Computed values

otherwise H-covered Si0.5Ge0.5(001)-2×1, strained to the lattice of Si (−2.0%), reaction Cl* + H* → HCl(g) (recombinative desorption) at neighbouring atoms of two dimers in one row (Si-Cl and Si-H), 2.36 nm² cell by transition-state theory on HSE06-D3(BJ)//r2SCAN+rVV10 (remark: r2SCAN+rVV10 missed its lab check on barriers; a lower path may exist; one random arrangement of the alloy; the products lie above the transition state; the saddle may be that of another motion) -> base-10 logarithm of the barrier-crossing rate constant in s⁻¹ at 400 °C -8.8, base-10 logarithm of the barrier-crossing rate constant in s⁻¹ at 600 °C -3.6, base-10 logarithm of the barrier-crossing rate constant in s⁻¹ at 800 °C -0.4, base-10 logarithm of the barrier-crossing rate constant in s⁻¹ at 1000 °C 1.8
otherwise clean Si(001)-2×1 with its in-plane lattice constant strained by +1.5%, reaction PH2* → PH* + H* (decomposition of an adsorbed fragment; the group's H moves to a surface Si atom that is two bonds from its site, and its P atom bonds to a surface Si atom that is bonded to its site) at the two atoms of one dimer (Si-PH2 and Si-H), slab model with a 2.44 nm² lateral cell by transition-state theory on rev-vdW-DF2//r2SCAN+rVV10 (remark: r2SCAN+rVV10 missed its lab check on barriers; a bare dimer is flat rather than buckled in some state; a spin crossing wasn't calculated; on this stretched face a flat dimer may be lower) -> base-10 logarithm of the barrier-crossing rate constant in s⁻¹ at 400 °C 5.8, base-10 logarithm of the barrier-crossing rate constant in s⁻¹ at 600 °C 7.3, base-10 logarithm of the barrier-crossing rate constant in s⁻¹ at 800 °C 8.3, base-10 logarithm of the barrier-crossing rate constant in s⁻¹ at 1000 °C 9.0